DFT results

YNiPb (Pnma) was studied in r²SCAN, where its mean atomic volume equals 21.1 Å³/atom.